Calculated properties

Q: What does PBEsol give for Al2CoW in P4/mmm?
A: The density is 9.359 g/cm³, the mean distance to the nearest neighbour is 2.506 Å, the lattice constant a is 2.738 Å, the lattice constant c is 7.022 Å and the mean distance from the W site to its 8 nearest neighbours is 2.777 Å.

Task: estimate the LDA result for nickelous chloride in P42nm.
Answer: density 4.298 g/cm³, mean distance to the nearest neighbour 2.264 Å, lattice constant a 5.418 Å, lattice constant c 3.411 Å and mean distance from the Ni site to its 6 nearest neighbours 2.290 Å
Measurements on NiCl2 (R-3m) find a density of 3.55 g/cm³.

Task: estimate the LDA result for bismuth ruthenium oxide pyrochlore (+1% (001) biaxial strain).
Answer: density 9.120 g/cm³, mean distance to the nearest neighbour 2.037 Å, shortest distance from Bi to its first shell of neighbours 2.212 Å and longest distance from Bi to its first shell of neighbours 2.212 Å

Task: estimate the PBE+D3(BJ) result for stannic sulfide in Fd-3m.
Answer: density 4.380 g/cm³, mean distance to the nearest neighbour 2.580 Å, lattice constant a 10.35 Å and shortest distance from Sn to another atom 2.580 Å
Measurements on SnS2 (α) find a density of 4.5 g/cm³.

Task: estimate the PBE result for HgCu2Ni in P4/mmm.
Answer: density 11.60 g/cm³, mean distance to the nearest neighbour 2.674 Å, lattice constant a 3.781 Å, lattice constant c 3.870 Å and mean distance from the Hg site to its 12 nearest neighbours 2.695 Å

Task: estimate the PBE result for ZnO in F-43m.
Answer: density 5.488 g/cm³, mean distance to the nearest neighbour 2.000 Å, lattice constant a 4.618 Å and mean distance from the O site to its 4 nearest neighbours 2.000 Å
Experiment gives ZnO (F-43m) a = 4.47 Å (zinc-blende). Experiment gives ZnO (P63mc) a density of 5.606 g/cm³ (bulk).

Q: What does PBEsol give for NiCuCoTi in P4mm?
A: The density is 8.050 g/cm³, the mean distance to the nearest neighbour is 2.434 Å, the lattice constant a is 3.033 Å, the lattice constant c is 5.134 Å and the mean distance from the Ni site to its 13 nearest neighbours is 2.624 Å.

Task: estimate the PBE result for trizirconium tetranitride in Fd-3m.
Answer: density 5.699 g/cm³, mean distance to the nearest neighbour 2.140 Å, lattice constant a 9.160 Å and mean distance from the Zr site to its first shell of neighbours 2.192 Å
In the lab, Zr3N4 (cubic (c-Zr3N4), I-43d) shows a density of 7.15 g/cm³.